Computed values

Ag2ZnSiO4 (I-42m) / DFT-PBEsol (remark: without LO-TO splitting) / top optical phonon 855 cm⁻¹